When ordered Sr0.25Ca0.75F2 [No. 221] is calculated with DFT-LDA, the energy relative to the composition-weighted average of CaF2 and SrF2 in their Fm-3m forms is 12.86 meV/atom.